DFT results

Formula & Symmetry & Case & Theory & Remark & Result & expt. \\
\hline
ordered Ga$_{0.5}$Al$_{0.5}$N & Pmc2$_{1}$ & (001) plane strained biaxially by -3% & PBEsol on HSE06 bands+SOC & - & electron mobility averaged over all directions at room temperature 879.5 cm2/V·s; directionally averaged electron mobility in the plane of the applied strain at room temperature 858.3 cm2/V·s; μ$_{e}$ at room temperature (⊥ strained plane) 922.0 cm2/V·s; one-third of the trace of the hole mobility tensor at room temperature 53.42 cm2/V·s; average hole mobility in the strained plane at room temperature 67.03 cm2/V·s; μ$_{p}$ normal to the strained plane at room temperature 26.20 cm2/V·s & Ga0.5Al0.5N (alloy, P63mc): electron mobility 74 cm²/(V s) (film, 4.4e+18 carriers per cm³, n-type, Si-In co-doped); Ga0.5Al0.5N (alloy, wurtzite, P63mc): hole mobility 2.7 cm²/(V s) (film, 2.2e+17 carriers per cm³, p-type, Mg-doped, on AlN/sapphire template) \\
hexagonal ZnTe & P6$_{3}$mc & (0001) plane strained biaxially by +1.2% & PBEsol on HSE06 bands+SOC & - & electron mobility averaged over all directions at room temperature 1093 cm2/V·s; directionally averaged electron mobility in the plane of the applied strain at room temperature 1051 cm2/V·s; μ$_{e}$ at room temperature (⊥ strained plane) 1178 cm2/V·s; one-third of the trace of the hole mobility tensor at room temperature 101.8 cm2/V·s; average hole mobility in the strained plane at room temperature 97.21 cm2/V·s; μ$_{p}$ normal to the strained plane at room temperature 111.0 cm2/V·s & ZnTe (F-43m): hole mobility 0.01 m²/(V s) (300 K, p-type); ZnTe (phase not stated): electron mobility 340 cm²/(V s) (single crystal, n-type, strongly illuminated) \\
WSTe & R3m & under 4.5 GPa pressure & PBEsol on HSE06 bands+SOC & - & electron mobility averaged over all directions at room temperature 551.1 cm2/V·s; basal-plane electron mobility at room temperature 566.6 cm2/V·s; electron mobility μ$_{e}$ in the c direction at room temperature 519.9 cm2/V·s; one-third of the trace of the hole mobility tensor at room temperature 243.9 cm2/V·s; hole mobility within the (001) plane at room temperature 304.6 cm2/V·s; μ$_{h}$ along c at room temperature 122.7 cm2/V·s & - \\
CdSiN2 & I-42d & -2.25% biaxial strain in the (001) plane & PBEsol on HSE06 bands+SOC & - & electron mobility averaged over all directions at room temperature 258.9 cm2/V·s; directionally averaged electron mobility in the plane of the applied strain at room temperature 279.1 cm2/V·s; μ$_{e}$ at room temperature (⊥ strained plane) 218.5 cm2/V·s; one-third of the trace of the hole mobility tensor at room temperature 42.58 cm2/V·s; average hole mobility in the strained plane at room temperature 46.44 cm2/V·s; μ$_{p}$ normal to the strained plane at room temperature 34.87 cm2/V·s & - \\
K$_{2}$LiAs & R3m & - & PBEsol on HSE06 bands+SOC & - & electron mobility averaged over all directions at room temperature 254.8 cm2/V·s; basal-plane electron mobility at room temperature 258.3 cm2/V·s; electron mobility μ$_{e}$ in the c direction at room temperature 247.9 cm2/V·s; one-third of the trace of the hole mobility tensor at room temperature 10.11 cm2/V·s; hole mobility within the (001) plane at room temperature 14.83 cm2/V·s; μ$_{h}$ along c at room temperature 0.677 cm2/V·s & - \\
ordered In$_{0.25}$Ga$_{0.25}$Al$_{0.5}$N & C2/m & - & PBEsol on HSE06 bands+SOC & - & electron mobility averaged over all directions at room temperature 302.8 cm2/V·s & - \\
ordered Sc$_{0.5}$In$_{0.5}$N & R3m & uniaxially strained by +1.5% along [0001] & PBEsol on HSE06 bands+SOC & - & electron mobility averaged over all directions at room temperature 892.0 cm2/V·s; μ$_{n}$ (∥ stress, 300 K) 702.6 cm2/V·s; mean transverse electron mobility (⊥ to the loading axis, 300 K) 986.7 cm2/V·s; one-third of the trace of the hole mobility tensor at room temperature 27.34 cm2/V·s; μ$_{p}$ (∥ stress, 300 K) 4.622 cm2/V·s; average hole mobility perpendicular to the stress at room temperature 38.70 cm2/V·s & - \\
α-AgGaO$_{2}$ & R-3m & (0001) plane strained biaxially by -2% & PBEsol on HSE06 bands+SOC & - & electron mobility averaged over all directions at room temperature 228.6 cm2/V·s; directionally averaged electron mobility in the plane of the applied strain at room temperature 166.1 cm2/V·s; μ$_{e}$ at room temperature (⊥ strained plane) 353.5 cm2/V·s; one-third of the trace of the hole mobility tensor at room temperature 37.67 cm2/V·s; average hole mobility in the strained plane at room temperature 37.45 cm2/V·s; μ$_{p}$ normal to the strained plane at room temperature 38.09 cm2/V·s & - \\
LiYRhBi & F-43m & - & PBEsol on HSE06 bands+SOC & doubtful & electron mobility averaged over all directions at room temperature 141.0 cm2/V·s & - \\
NaLi$_{2}$P & Fm-3m & - & PBEsol on HSE06 bands+SOC & - & electron mobility averaged over all directions at room temperature 143.5 cm2/V·s; one-third of the trace of the hole mobility tensor at room temperature 43.68 cm2/V·s & - \\
GaAl$_{2}$P$_{2}$As & P3m1 & (0001) plane strained biaxially by +0.75% & PBEsol on HSE06 bands+SOC & - & electron mobility averaged over all directions at room temperature 386.9 cm2/V·s; directionally averaged electron mobility in the plane of the applied strain at room temperature 404.4 cm2/V·s; μ$_{e}$ at room temperature (⊥ strained plane) 351.7 cm2/V·s; one-third of the trace of the hole mobility tensor at room temperature 166.6 cm2/V·s; average hole mobility in the strained plane at room temperature 214.1 cm2/V·s; μ$_{p}$ normal to the strained plane at room temperature 71.45 cm2/V·s & - \\
rhombohedral Al$_{4}$C$_{3}$ & - & - & PBEsol on HSE06 bands+SOC & - & electron mobility averaged over all directions at room temperature 265.5 cm2/V·s; basal-plane electron mobility at room temperature 332.6 cm2/V·s; electron mobility μ$_{e}$ in the c direction at room temperature 131.3 cm2/V·s; directionally averaged electron mobility in the plane of the applied strain at room temperature 232.0 cm2/V·s; μ$_{e}$ at room temperature (⊥ strained plane) 332.6 cm2/V·s; one-third of the trace of the hole mobility tensor at room temperature 23.78 cm2/V·s & - \\
Ge3Si & P-4m2 & -1.5% uniaxial strain along [001] & PBEsol on HSE06 bands+SOC & doubtful & electron mobility averaged over all directions at room temperature 1811 cm2/V·s; μ$_{n}$ (∥ stress, 300 K) 520.0 cm2/V·s; mean transverse electron mobility (⊥ to the loading axis, 300 K) 2457 cm2/V·s; one-third of the trace of the hole mobility tensor at room temperature 4302 cm2/V·s; μ$_{p}$ (∥ stress, 300 K) 6501 cm2/V·s; average hole mobility perpendicular to the stress at room temperature 3203 cm2/V·s & Si0.25Ge0.75 (alloy, Fd-3m): electron mobility 370 cm²/(V s) (2.9e+16 carriers per cm³) \\
Sr3S2Se & P-3m1 & - & PBEsol on HSE06 bands+SOC & - & electron mobility averaged over all directions at room temperature 51.27 cm2/V·s; basal-plane electron mobility at room temperature 51.40 cm2/V·s; electron mobility μ$_{e}$ in the c direction at room temperature 51.01 cm2/V·s & - \\
TiAuGa & F-43m & (001) plane strained biaxially by -3.6% & PBEsol on HSE06 bands+SOC & - & electron mobility averaged over all directions at room temperature 228.6 cm2/V·s; directionally averaged electron mobility in the plane of the applied strain at room temperature 224.0 cm2/V·s; μ$_{e}$ at room temperature (⊥ strained plane) 237.8 cm2/V·s; one-third of the trace of the hole mobility tensor at room temperature 127.1 cm2/V·s; average hole mobility in the strained plane at room temperature 160.1 cm2/V·s; μ$_{p}$ normal to the strained plane at room temperature 61.09 cm2/V·s & - \\
ZrGeO$_{4}$ & I-4m2 & - & PBEsol on HSE06 bands+SOC & - & electron mobility averaged over all directions at room temperature 87.85 cm2/V·s; basal-plane electron mobility at room temperature 105.7 cm2/V·s; electron mobility μ$_{e}$ in the c direction at room temperature 52.07 cm2/V·s & - \\